DFT results

copper gallium diselenide (I-42d, No. 122), constrained to the CuInSe2 lattice by PBE0 -> calculated energy gap 1.61 eV; vs experimental value: unstrained CuGaSe2 (chalcopyrite, I-42d): band gap = 1.65 eV
SrCuO6I (P312, No. 149), +1.5% axial strain along [1-100] at fixed cross-section by HSE06 hybrid DFT (remark: doubtful: two programs disagree under PBEsol) -> magnetization M 0.22 μB per atom
InSbTe2Se (P21/m, No. 11) by PET-OMat-S+D3(BJ) (machine-learned potential) -> V/N 31.9 Å³ per atom
ordered RbKSe0.5S0.5 (Pmn21, No. 31), under biaxial strain of -1% in the (010) plane by r2SCAN meta-GGA -> V/N 33.9 Å³ per atom
Sr2Mg2SiGe (P4mm) by r2SCAN meta-GGA -> V/N 26.0 Å³ per atom
In2GaAl3P6 (P3m1) by r2SCAN meta-GGA -> V/N 22.2 Å³ per atom
CdZn2Se3 (P3m1, No. 156), at 3 GPa by GGA-PBEsol -> V/N 23.1 Å³ per atom
AgPS (Pnma, No. 62) by HSE06 hybrid DFT -> largest Ag–ligand distance in the first coordination shell 2.611 Å